Computed values

* platinum palladium antimonide (Pt4Pd3Sb) (#139), (100)-oriented surface, slab thickness = 6.0 Å: HSE06 work function φ 5.13 eV
* (100)-oriented intermetallic ScPd4Au3 surface (#139), slab thickness = 8.2 Å: r²SCAN work function φ 4.75 eV
* hafnium palladium hydride (Hf2PdH2) (#139), (101)-oriented surface, slab thickness = 12.2 Å: rev-vdW-DF2 work function φ 3.94 eV
* HfPtSe3Te (#8), isolated sheet, 1-layer-thick film: vdW-DF2 (remark: doubtful) work function φ 4.91 eV